First-principles data

According to r2SCAN+rVV10, a surface Ti atom (bonded to 7 Si, and to F and N of the adsorbate; 0.1 Å above the adsorbate-free surface's top heavy atom) beside reacted NF3 (split into N (on Si and Ti), F (on Si) and 2 × F (on Ti)) on pristine C54 TiSi2(001) (coverage 0.64 per nm²) (remark: the thin slab distorts; the surface is metastable, as it has a lower form; other products may be lower) has a min. Ti-Si bond distance of 2.63 Å, a max. Ti-Si bond distance of 2.91 Å, a titanium–fluorine bond distance to the adsorbate of 1.80 Å and a titanium–nitrogen bond distance to the adsorbate of 2.42 Å.